First-principles data

CsNiAs (Pnma)
functional: r²SCAN
formation energy: -0.45 eV/atom

CaAc3 (Pm-3m)
functional: GGA-PBE
formation energy: 0.01 eV/atom

GdTiAs (I4/mmm)
functional: r²SCAN
formation energy: -1.09 eV/atom

Ta2O3F4 (Cmcm)
functional: r2SCAN+rVV10
formation energy: -3.37 eV/atom